Simulation summary

compound, space group, system, theory, electron affinity [eV]
Ba2PtHfO6, No. 225, "(100) face, top layer PtHfO4, then Ba2O2, from the bulk band edges", DFT-HSE06, 2.98
C9H9ClCuN5, No. 2, "(011) face, top layer H, then H and CH, from the bulk band edges", r2SCAN+rVV10, 3.10
Cu2InBSe4, I-4, "(102) surface, ending in Se over Cu2InBSe2, from the bulk band edges", DFT-HSE06, 3.99
ilmenite-type MnSnO3, -, "(10-14) face, top layer O, then 2 O, from the bulk band edges", r2SCAN+U, 4.73
baylissite (K2Mg(CO3)2·4H2O), -, "(100) face, top layer H, then O, from the bulk band edges", r2SCAN+rVV10, 0.37
CaFe2(P2O7)2, P-1, "(01-1) surface, ending in O over O and O, from the bulk band edges", r2SCAN+U, 5.12
CdGa4Sb4Se, No. 160, "(01-120) face, top layer Se, then CdGa4Sb4, from the bulk band edges", r2SCAN+rVV10, 4.26
Mg4MnO5, No. 12, "(101) face, top layer Mg4MnO5, then Mg4MnO5, from the bulk band edges", r2SCAN+U, 0.43